Simulation summary

compound  symmetry  system  theory  remark  result
CoRuAl2  P4/mmm  -  PW91  -  density of states within about 0.2 eV of the Fermi energy 0.557 states/eV per atom; mean Fermi velocity ⟨v$_F$⟩ 3.892 10⁵ m/s
rutile VO$_2$(100) surface  -  d$_{slab}$ = 11.5 Å  DFT-PBE  -  density of states within about 0.2 eV of the Fermi energy 0.461 states/eV per atom; spin polarisation near the Fermi level 96.43 %; highest spin magnetic moment among all atomic sites 0.949 Bohr magnetons
CuPt  P4/mmm  (110) surface, 5.9 Å film  DFT-PBE  -  density of states within about 0.2 eV of the Fermi energy 1.010 states/eV per atom
Ni$_2$GeNb(100) surface  Pmmn  d$_{slab}$ = 6.0 Å  DFT-PBEsol  -  density of states within about 0.2 eV of the Fermi energy 0.974 states/eV per atom
CoPtGe$_2$  Pmn2$_1$  -  revPBE  doubtful  density of states within about 0.2 eV of the Fermi energy 0.254 states/eV per atom
HfZr  P-6m2  (11-20) surface, 7.9 Å film  PW91  doubtful  density of states within about 0.2 eV of the Fermi energy 0.929 states/eV per atom
Au$_2$Cu(0001) surface  P$\bar{3}$m1  d$_{slab}$ = 13.2 Å  DFT-PBEsol  doubtful: the k-mesh, or the interpolation on it, may be too coarse  density of states within about 0.2 eV of the Fermi energy 0.290 states/eV per atom
PtNiGeSi(100) surface  Pmn2$_1$  d$_{slab}$ = 7.1 Å  DFT-PBE  -  density of states within about 0.2 eV of the Fermi energy 0.456 states/eV per atom
HfTiN$_2$(110) surface  P4/mmm  d$_{slab}$ = 6.6 Å  DFT-PBE  -  density of states within about 0.2 eV of the Fermi energy 0.418 states/eV per atom
hcp Cu(10$\bar{1}$1) surface  -  d$_{slab}$ = 9.8 Å  DFT-PBEsol  -  density of states within about 0.2 eV of the Fermi energy 0.331 states/eV per atom
NbB$_2$  -  (11$\bar{2}$0)-oriented film, approx. thickness 9 Å, W instead of the outermost Nb  LDA (VWN)  -  density of states within about 0.2 eV of the Fermi energy 0.404 states/eV per atom
WMoGeSi$_3$(110) surface  P4mm  d$_{slab}$ = 9.1 Å  DFT-PBE  -  density of states within about 0.2 eV of the Fermi energy 0.490 states/eV per atom
PdNi(10$\bar{1}$0) surface  P$\bar{3}$m1  d$_{slab}$ = 4.6 Å  DFT (LDA)  -  density of states within about 0.2 eV of the Fermi energy 1.955 states/eV per atom; spin polarisation near the Fermi level -70.46 %; highest spin magnetic moment among all atomic sites 0.815 Bohr magnetons
NbB  -  (001)-oriented film, approx. thickness 8 Å, V instead of the outermost Nb  DFT (LDA)  doubtful  density of states within about 0.2 eV of the Fermi energy 0.334 states/eV per atom
TiWRu$_2$(110) surface  P4/mmm  d$_{slab}$ = 10.4 Å  DFT (r2SCAN)  -  density of states within about 0.2 eV of the Fermi energy 0.863 states/eV per atom
Fe$_5$PtNi$_4$  Pmmm  -  DFT-PBE  -  density of states within about 0.2 eV of the Fermi energy 0.622 states/eV per atom; spin polarisation near the Fermi level -43.08 %; G$_H$ 86.54 GPa; Hill Young's modulus E$_H$ 225.4 GPa; highest spin magnetic moment among all atomic sites 2.752 Bohr magnetons; ν$_H$ 0.302
ZrTi$_3$(0001) surface  P6$_3$/mmc  d$_{slab}$ = 4.7 Å  DFT-PBE  -  density of states within about 0.2 eV of the Fermi energy 1.611 states/eV per atom
Zr3Ga2  P4/mbm  -  DFT-PBE  -  density of states within about 0.2 eV of the Fermi energy 1.070 states/eV per atom
RuCoNi  P3m1  (11-20) surface, 6.5 Å film  DFT-PBE  -  density of states within about 0.2 eV of the Fermi energy 1.485 states/eV per atom; spin polarisation near the Fermi level -23.46 %; highest spin magnetic moment among all atomic sites 1.907 Bohr magnetons
AgAl(11$\bar{2}$0) surface  R$\bar{3}$m  d$_{slab}$ = 10.4 Å  r2SCAN+SOC  -  density of states within about 0.2 eV of the Fermi energy 0.379 states/eV per atom
trigonal In3TeSeS(11-20) slab  P3m1, #156  slab thickness = 4.1 Å  DFT-PBEsol  -  density of states within about 0.2 eV of the Fermi energy 0.268 states/eV per atom
PdIn  Pm$\bar{3}$m  -  DFT-PBEsol  -  density of states within about 0.2 eV of the Fermi energy 0.353 states/eV per atom; mean Fermi velocity ⟨v$_F$⟩ 10.31 10⁵ m/s
VPBr  P3m1  -  optB88-vdW  -  density of states within about 0.2 eV of the Fermi energy 0.724 states/eV per atom; mean Fermi velocity ⟨v$_F$⟩ 1.581 10⁵ m/s; spin polarisation near the Fermi level 97.07 %; highest spin magnetic moment among all atomic sites 0.946 Bohr magnetons
H$_2$CoO$_2$  P$\bar{3}$m1  two-dimensional crystal, 1L nanosheet  rev-vdW-DF2  doubtful: the average over energy may be far from the value at the Fermi level itself, and can even change the other way  density of states within about 0.2 eV of the Fermi energy 0.855 states/eV per atom
Co  -  (10$\bar{1}$0)-oriented film, approx. thickness 11 Å, Ru instead of the outermost Co  DFT-PBE  -  density of states within about 0.2 eV of the Fermi energy 1.174 states/eV per atom; spin polarisation near the Fermi level -26.95 %; highest spin magnetic moment among all atomic sites 1.703 Bohr magnetons
PbO-type FeTe  -  two-dimensional crystal, 2-layer slab  rev-vdW-DF2  -  density of states within about 0.2 eV of the Fermi energy 0.674 states/eV per atom; spin polarisation near the Fermi level 11.11 %; highest spin magnetic moment among all atomic sites 1.992 Bohr magnetons
Ni$_2$MnFe(110) surface  P4/mmm  d$_{slab}$ = 3.7 Å  DFT (LDA)  -  density of states within about 0.2 eV of the Fermi energy 1.010 states/eV per atom; spin polarisation near the Fermi level -48.42 %; highest spin magnetic moment among all atomic sites 3.902 Bohr magnetons
CoCu(11$\bar{2}$0) surface  P$\bar{6}$m2  d$_{slab}$ = 6.2 Å  DFT-PBE  -  density of states within about 0.2 eV of the Fermi energy 1.079 states/eV per atom; spin polarisation near the Fermi level -71.85 %; highest spin magnetic moment among all atomic sites 1.860 Bohr magnetons
fcc In(001) surface  -  d$_{slab}$ = 21.1 Å  DFT (LDA)  doubtful  density of states within about 0.2 eV of the Fermi energy 0.455 states/eV per atom
PtAgCu$_3$  R3m  -  AM05  -  density of states within about 0.2 eV of the Fermi energy 0.342 states/eV per atom
rock-salt TiN  Fm-3m  (001) surface, 4.2 Å film  DFT-PBE  -  density of states within about 0.2 eV of the Fermi energy 0.570 states/eV per atom
MgReN2  P63/mmc  -  DFT (r2SCAN)  -  density of states within about 0.2 eV of the Fermi energy 0.721 states/eV per atom